DFT results

formula  space group  method  remark  electron band mass [m0]
Fr6O2IBr  #187  DFT-r2SCAN  -  0.28
Na2BaS2  #139  BEEF-vdW  doubtful  0.66
SrCaAl4O8  #216  r²SCAN+D3(BJ)-ATM  -  0.37
Rb3GaH6  Fm-3m  TASK  -  0.38
LiYTe2  #166  DFT-r2SCAN  -  0.41
Ba3B2Sn3O12  #189  DFT-PBEsol  -  0.44
AcCuF6  C2/m  r²SCAN+rVV10  doubtful  2.89
In2Ga3N5  #160  DFT-HSE06  -  0.13
Cs2Pb2I3Cl2Br  Amm2  AM05  -  0.19
Ba4SSe3  #123  TM  doubtful  0.42
Ba3La4S9  #146  DFT-r2SCAN  -  1.35
MgCd5S2Te4  #156  DFT-r2SCAN  -  0.13
InGa4PSb4  #82  DFT-r2SCAN  -  0.03
BaSr5Zr6O18  #187  DFT-PBEsol  -  0.64
Ru4As6BiP  #8  DFT (LDA)  doubtful: the gap is so narrow that the bands may be inverted  0.78
PbGeSi4  #44  DFT-r2SCAN  doubtful: the gap is so narrow that the bands may be inverted  0.27
CsBaSbBr6  #149  DFT (LDA)  doubtful: it relaxed to a cell whose proportions differ from the given one's by over 8%  0.74
MgCd4Te5  #119  DFT-PBEsol  -  0.08
Ba2PbSrO4  #123  DFT-PBEsol  doubtful  0.36
MgTiO3  #155  DFT-r2SCAN  -  1.93
RbAuH2I4  I222  DFT-r2SCAN  -  0.41
BiAsS3  #31  DFT (LDA)  -  0.42
MgZn7S5Se3  #156  DFT-PBEsol  -  0.15
YAsO3  #160  TM  -  0.88